First-principles data

formula, case, theory, remark, "energy gained by moving F from an interstitial site 7.3 Å into 4H-SiC to the bound site, EF at the valence-band edge of 4H-SiC [eV]", "dissociation energy to interstitial F 7.3 Å inside the 4H-SiC, Fermi level at the middle of the 4H-SiC band gap [eV]", "E_bind(F) w.r.t. F_i 7.3 Å into 4H-SiC, positive if bound, EF at CBM(4H-SiC) [eV]"
C on Si's site with added F near the interface of nitrided SiO2 on the polar faces of 4H-SiC, "0.7 Å into the 4H-SiC from interface 1, the Si face, (0001), of 4H-SiC against nitrided SiO2", HSE06, one site in one model; not checked against measurements, 5.86, 5.15, 5.07